DFT results

## clean TiN(100) slab versus an a-Si3N4 slab with mixed termination (4.3 NH2 + 4.3 NH per nm²), initial uptake of RuO4 after the inhibitor 1,2,4-triazole (100 Pa; a layer with a one-molecule gap in each cell wherever it stays), p_precursor = 10 Pa
transition-state theory on r²SCAN+rVV10 (no better than guessing on published processes) results
remark: this method missed its lab check on sticking probabilities; first steps on ideal surfaces, not a film's selectivity; one patch of a glass that a learned potential made; the limits are for a further step that takes 1 s or no time; the slab has a lower form; this approach missed its lab check on selectivity; uptake on TiN(100) may be too high
lower limit of lg(r_TiN(100)/r_Si3N4) at 150 °C: 7.5
lower limit of lg(r_TiN(100)/r_Si3N4) at 250 °C: 6.9
lower limit of lg(r_TiN(100)/r_Si3N4) at 350 °C: 6.4
log10 of the TiN(100)/Si3N4 uptake rate ratio, upper limit, at 150 °C: 10.4
log10 of the TiN(100)/Si3N4 uptake rate ratio, upper limit, at 250 °C: 9.2
log10 of the TiN(100)/Si3N4 uptake rate ratio, upper limit, at 350 °C: 8.4